Calculated properties

Calculations on AB-type thermal ALD of MoSi$_{2}$ on silicon-terminated hexagonal MoSi$_{2}$(10-11) (A = MoCl$_{5}$, B = SiH$_{2}$I$_{2}$) (doses: 10 Pa for 2 s then 100 Pa for 10 s, with 5 s purges) with a mean-field microkinetic model on RPBE//rev-vdW-DF2 (worse than guessing on published processes) (remark: this model missed its lab check; some by-products' volatility is assumed; saturation is unsure, as dense layers rebuild the surface; etching; that may be false, as this functional puts deposition too far uphill) yield a net Mo growth per cycle (300 °C) of -0.19 atoms/nm² and a net Si growth per cycle (300 °C) of -0.39 atoms/nm².